DFT results

When substitutional Er on the Sr site in cubic perovskite SrSiO₃ (25% Er doping) is calculated with r2SCAN meta-GGA (remark: doubtful), the total magnetic moment per cell is 2.417 μ_B and the max. atomic spin moment m_s is 2.413 μ_B. When a neutral As monovacancy in hexagonal Ga₃P₂As (P6₃mc, #186) (simulation box of 36 atoms) is calculated with r2SCAN meta-GGA (remark: doubtful: the moment doesn't fit the electron count, so bands are partly filled on this k-mesh), the total magnetic moment per cell is 0.875 μ_B and the max. atomic spin moment m_s is 0.101 μ_B. We ran HSE12 on substitutional Zr on the In site in hexagonal Ni₃In (P6₃/mmc, #194) (1 of 6 replaced) (remark: doubtful) and found that its total magnetic moment per cell is 11.18 μ_B. We ran r2SCAN meta-GGA on substitutional Ge on the P site in tetragonal ordered AlP₀.₂₅As₀.₇₅ (P4̄m2, #115) (1 of 4 replaced) (remark: doubtful) and found that its total magnetic moment per cell is 0.331 μ_B and its max. atomic spin moment m_s is 0.084 μ_B. When N substituting for O in Cs2UO2Cl4 (C2/m) (25% N) is calculated with PBEsol+U+D4, the total magnetic moment per cell is 1 μ_B. When substitutional Al on the Ga site in tetragonal Pt₂NiGa (P4/mmm, #123) (1 of 8 replaced) is calculated with DFT (PBEsol) (remark: doubtful: the cells may be in different spin or electronic states, so their differences needn't come from the stated change), the total magnetic moment per cell is 3.585 μ_B. When a neutral Al monovacancy in tetragonal LiAlO₂ (I4₁/amd, #141) (simulation box of 40 atoms) is calculated with vdW-DF-cx, the total magnetic moment per cell is 3 μ_B and the max. atomic spin moment m_s is 0.567 μ_B. When a neutral Cd monovacancy in tetragonal Cd₄FeOSe₄ (I4̄, #82) (simulation box of 30 atoms) is calculated with HSE06 hybrid DFT, the total magnetic moment per cell is 14 μ_B and the max. atomic spin moment m_s is 3.908 μ_B. When Br substituting for Se in RuAsSe (P21/c) (1 in 12) is calculated with DFT (PBEsol), the total magnetic moment per cell is 0.937 μ_B and the max. atomic spin moment m_s is 0.263 μ_B. When W substituting for Cu in CuCNS (P63mc) (1 in 8) is calculated with TASK, the total magnetic moment per cell is 0.997 μ_B and the max. atomic spin moment m_s is 0.434 μ_B. We ran DFT (PBEsol) on a neutral S monovacancy in monoclinic Ba₄Bi₂S (C2/m, #12) (simulation box of 28 atoms) (remark: doubtful: the moment doesn't fit the electron count, so bands are partly filled on this k-mesh) and found that its total magnetic moment per cell is 1.665 μ_B and its max. atomic spin moment m_s is 0.050 μ_B. When Nb substituting for Zn in InGaZnO4 (R3m) (1 in 4) is calculated with PBEsol+SOC (remark: doubtful: the moment doesn't fit the electron count, so bands are partly filled on this k-mesh), the total magnetic moment per cell is 1.883 μ_B, the max. atomic spin moment m_s is 1.306 μ_B and the largest single-atom μ_orb (magnitude) is 0.075 μ_B.